Computed values

Crystal & Space group & Case & Method & Remark & Result \\
\hline
surface reaction CH2CHCHCH2(ads) + O(ads) → CH2CHCCH2(ads) + OH(ads) on Rh(111) & - & - & harmonic transition-state theory on RPBE//rev-vdW-DF2 & - & log10 of the site-normalized forward rate constant in s⁻¹ at unit coverages, 200 °C -1.8; log10 of the site-normalized forward rate constant in s⁻¹ at unit coverages, 300 °C 0.8; log10 of the site-normalized forward rate constant in s⁻¹ at unit coverages, 400 °C 2.6; log10 of the reverse rate constant in s⁻¹ at 300 °C, per site at unit coverages 3.5 \\
Ir(111)/W(110)/Ir(111) heterostructure (fcc/bcc/fcc, 4 atomic planes of W) & - & bottom layer first, near-coincidence cell with 15, 14 and 15 surface unit cells, strain no more than 1.8%, twist angles between neighbouring crystals' close-packed directions θ1 = 11°, θ2 = 11°, parallel lead orientations (no twin) & PBEsol & the same calculation in r2SCAN missed its lab check; an idealized interface & work of adhesion between the W and the upper Ir 5.69 J/m^2 \\
amorphous HfO2 surface bearing 6.7 OH groups per nm² & - & reaction O-H* + Hf(MeCp)2Me2 → O-Hf(MeCp)Me2* + MeCpH (Hf(MeCp)2Me2 = dimethylbis(methylcyclopentadienyl)hafnium) at a full inhibitor layer of aniline (bound by aniline + OH* → C6H6N* + H2O; 4.2 per nm²), less one molecule per cell,, 1.19 nm² periodic slab model & rev-vdW-DF2//r2SCAN+rVV10 & not checked against measurements; a surface atom is drawn up, over an unknown barrier; one patch of a glass that a learned potential made & ΔE_rxn (separated reactants → adsorbed products) 1.76 eV; reaction energy from the separated reactants to the separated products 0.84 eV \\
aqueous conversion of [Pb(C3H4N2)(H2O)3]²⁺ (distorted seesaw, singlet, ligand bound by 1 ring N, protonated at ring N) to [Pb(C3H4N2)(H2O)2]²⁺ (trigonal pyramidal, singlet, ligand bound by 1 ring N, protonated at ring N) & - & balanced by liquid water; ligand, in any protonation state: imidazole & LC-ωPBE-D3(BJ)/SMD//B3LYP-D4 with no outer waters & not checked against measurements & ΔG°(25 °C) 1.3 kJ mol⁻¹ \\
a shorted capacitor of wurtzite Al0.67Sc0.33N (0001) between Ti-ended TiN(111) electrodes & - & 6 cation planes thick, ordered alloy with zigzag chains of the rarer cation, rock-salt TiN strained to fit the film, abrupt single-domain model & LDA on r2SCAN+rVV10 geometries & not checked against measurements; the electrode is strained by up to 5.6%; the film is so thin that its interfaces distort its middle; a band edge may be pinned at the Fermi level & through-thickness electric field in the film (positive along P, negative against it) 9.9 MV/cm \\
amorphous Al2O3 bearing 7.2 OH groups per square nanometer & - & In atom (bonded to 3 C, and to O of the surface) of intact adsorbed InMe3, at a coverage of 0.90/nm² & r2SCAN ΔSCF on r2SCAN+rVV10 geometries & not checked against measurements; one small patch, and a learned potential made the glass; the surface is metastable, as it has a lower form; at best metastable, as a reacted form is lower; a bond of the surface opens & ΔBE(In 3d5/2) vs. In bonded to 3 C in InMe3(g) -1.99 eV; initial-state part of the In 3d5/2 shift (relative to In bonded to 3 C in gaseous InMe3) -1.07 eV; final-state (screening) part of the In 3d5/2 shift (relative to In bonded to 3 C in gaseous InMe3) -0.92 eV \\
reaction WF6(g) + SiH4(g) → W(SiH3)F5(g) + HF(g) & - & - & ωB97M-V//ωB97X-D3(BJ) & not checked against measurements & H(TS) − H(separated reactants) at 298 K on the singlet (S = 0) surface 219.9 kJ mol⁻¹ \\
cleavage of CO2* into CO* and O* on Mo(110) with 7.1 CO per nm² preadsorbed & - & periodic surface cell of 1.12 square nanometres & RPBE//rev-vdW-DF2 & any barrier to entering the layer is left out; no saddle, as the path falls straight to the products & maximum energy along the proposed reaction path, relative to the gas-phase reactant 0.08 eV \\
gas-phase dissociative electron attachment e⁻ + InCl2(OtBu) → InCl2⁻ + OtBu & - & - & B2GP-PLYP-D3(BJ)//ωB97X-D3(BJ) & not checked against measurements & thermodynamic threshold (T = 0 K) -0.23 eV \\
otherwise H-covered Ge(001)-2×1, with its top layer of Si & - & gain peak (mostly the Si-H stretch of SiH bonded to two Ge) in the infrared difference spectrum (after less before, reacting groups only, field normal to the surface, 20 cm-1 line width) of the step Cl* + H* → HCl(g) (with both atoms from the first of two neighbouring top atoms that aren't dimerised (SiH-Cl and SiH-H); each site atom also has an outer H), slab model with a cell area of 2.6 nm² & r2SCAN+rVV10 & the product may have lower forms & harmonic wavenumber 2166 cm-1 \\
Si40C44H60 model of a-SiC:H at 42 at% H & - & reaction Si-CH3 + H2O → Si-OH + CH4 of one molecule with one Si-CH3 bond, at one 1.88 Å bond picked as typical, with the attacked Si bonded to 4 C, and the leaving C to 3 H and 1 Si at angles of 106°, 108° and 120° to the bond, at the transition state & r2SCAN+rVV10 & the glass is a bond-switching model & net charge on the attacked Si by Bader partitioning 2.76 e; Bader charge on the leaving C atom -0.57 e; Bader charge of the oxygen from the molecule -1.38 e; AIM charge on the hydrogen atom being transferred 0.58 e \\
the gas-phase reaction CH3C(CH3)C(CH3)CH3 → dmbd + H2 & - & dmbd: 2,3-dimethylbutadiene & CCSD(T)//PBE0-D3(BJ) & the same calculation in ωB97M-V missed its lab check on main-group barriers & Eyring activation enthalpy at 298 K (single step) 261.6 kJ mol⁻¹ \\
the gas-phase reaction SiCl3(NiPr2) → SiCl3(NHiPr) + propene & - & - & ωB97M(2)//PBE0-D3(BJ) & not checked against measurements & one-step enthalpy of the transition state relative to the reactants at 298 K 286.1 kJ mol⁻¹ \\
silicon (100) surface, 2×1 dimer reconstruction, with one hydrogen atom on each dimer atom & - & full inhibitor layer of butylphosphonic acid (bound by BuPO3H2 + H* → PC4H10O3* + H2), 5.1 molecules per nm² in a 1.18 nm² surface cell & optB88-vdW//r2SCAN+rVV10 & r2SCAN+rVV10 missed its lab check on layers' densities and losses; this layer may not form & mean per-molecule reaction energy (ΔE) -1.70 eV; reaction energy for reinstating the most weakly bound molecule in the layer -1.25 eV \\
a-InZnO (In:Zn = 1:2) & - & In atom (neighbours O at 2.08, 2.12, 2.16, 2.17 and 2.22 Å; nearest metal In at 3.13 Å; 6.92 Å from the defect) at an O vacancy (charge +1; the missing O was bonded to 2 In and 2 Zn; nearest metals Zn at 2.1 Å, Zn at 2.2 Å, In at 2.3 Å, In at 2.6 Å and Zn at 3.3 Å) & r2SCAN & not checked against measurements; a learned potential made the glass; it may ionize in a larger cell; this method's Ga and In couplings were 30 to 70% too small in two measured radicals; the isotropic part lacks core polarization; this form is never the stable one in HSE06 & ¹¹⁵In Fermi contact hyperfine coupling 191 MHz; principal value of A(¹¹⁵In) with the smallest magnitude 186 MHz; intermediate-magnitude principal value of the ¹¹⁵In hyperfine tensor 187 MHz; ¹¹⁵In hyperfine coupling tensor principal component (largest in magnitude) 201 MHz \\
gas-phase reaction SnMe3I → SnMe3 + I & - & - & CCSD(T)//PBE0-D3(BJ) & - & DH_298 (bond dissociation enthalpy) 297.1 kJ mol⁻¹ \\
H:Si(001)-2×1 with one Ga atom paired with the first atom in its dimer & - & reaction H* + H* → H2(g) (recombinative desorption) at neighbouring atoms of two dimers in one row (Si-H and Si-H), H-free Ga, 2.36 nm² cell & r2SCAN+rVV10 & this method missed its lab check on barriers & activation energy Ea 2.29 eV; reverse activation barrier measured from the adsorbed final state 0.06 eV; overall barrier height, largest energy difference between any state and a later, higher one, counting desorption 2.29 eV \\
Fe-substituted polar orthorhombic HfO2 with Fe on 6.25% of cation sites and 1.56% of the O sites vacant to compensate it & - & σ = 0, Hf30Fe2O63 SQS (one configuration), monodomain, direction 1 = longest axis, direction 3 = +P defined from the fluorite structure & PBEsol & not checked against measurements & C11 335 GPa; C22 369 GPa; C33 372 GPa; C23 119 GPa; C13 97 GPa; C12 125 GPa \\
RhSi & Pnma & 0.2 at.% excess Rh & PBEsol + transition-state theory with r2SCAN vibrations & the same calculation in r2SCAN missed its lab check on diffusion in compounds; a lower path may exist & activation energy for net-transport (not tracer) diffusion of Si along the a axis at 300 °C 1.80 eV; log10 D_Si (cm²/s) at 100 °C, ∥ a, net transport, not tracer -29.8; log10 D_Si (cm²/s) at 300 °C, ∥ a, net transport, not tracer -21.3; log10 D_Si (cm²/s) at 400 °C, ∥ a, net transport, not tracer -18.9 \\
the aqueous cleavage of the Si-N bond of Si(NH2)2(OH)-NHSiH3 (a cluster model of silicon nitride) by NH2OH (by its O) & - & 3 further explicit waters, etchant at 1 mol/L, an alternative to the lowest path found, associative path & ωB97M-V/C-PCM//B3LYP-D4 & this method missed its lab check; ωB97M-V's Si-N barriers are far below those from measured etch rates & Gibbs energy of activation at 25 °C taken as the largest increase from the reactants or any preceding minimum 80.1 kJ mol⁻¹ \\
vacuum-separated HfO2 (-111) slab containing 6 cation layers and constructed from the monoclinic structure (space group P21/c) & - & no surface passivation, Gd incorporated on Hf sites of the second cation layer from the top, 2 per 44 Å² cell along with 1 oxygen vacancy & r2SCAN on r2SCAN+rVV10 geometries & not checked against measurements & dissolution energy of bixbyite Gd2O3 with displaced host cations forming monoclinic HfO2 0.496 eV per Gd; vacuum-level offset of the doped film minus that of the undoped film (dopant-side face relative to the opposite face) -0.02 eV \\
amorphous SiO2 with 4.1 OH groups per square nanometer & - & reaction O-SiH2I* + H2O → O-SiH2(OH)* + HI (co-reactant's ligand exchange; following O-H* + SiH2I2 → O-SiH2I* + HI; the grafted Si is bonded to one O of the surface), 1.45 nm² simulation cell & ωB97M-V//r2SCAN+rVV10 with a CCSD(T) cluster correction & not checked against measurements; one patch of a glass that a learned potential made & adsorption energy before reaction (negative if bound) -0.50 eV; reaction energy from separated reactants to separated products -0.29 eV; product-complex energy relative to the separated reactants (products adsorbed, not yet desorbed) -0.69 eV; product desorption energy 0.40 eV \\
GaN & - & gallium on the nitrogen site, charge 0, spin 1, about C3v symmetry, nucleus: N with 4 Ga at 1.91 to 1.96 Å, 3.28 Å from the atom with the most spin, mean of 3 alike & HSE06 & - & ¹⁴N principal hyperfine coupling constant (smallest in magnitude) 0.60 MHz; ¹⁴N principal hyperfine coupling constant (middle by magnitude) 0.68 MHz; A(¹⁴N) principal value (largest in magnitude) 1.72 MHz; core spin-polarisation contribution to the ¹⁴N Fermi contact term -0.29 MHz \\
O2 adsorbed on Al-terminated γ-TiAl(110) & - & - & rev-vdW-DF2 & a stray imaginary mode, so a lower structure may lie near; some starts fell apart, so it may be short-lived & change in zero-point energy upon adsorption 0.03 eV; adsorption-induced work function change at a coverage of one adsorbate per 1.37 nm² 0.69 eV; maximum harmonic vibrational wavenumber of the adsorbate 773 cm-1 \\